Within HSE06, ZrNiPdSi$_{2}$ (zirconium nickel palladium silicide) (space group #119) is found to have a mean atomic volume of 14.6 Å³/atom.
intermetallic MnNi$_{5}$ (space group #189) ((0001)-plane biaxial strain: -2.25%) was studied in MACE-MPA-0 (machine-learned potential), where its mean atomic volume equals 10.8 Å³/atom.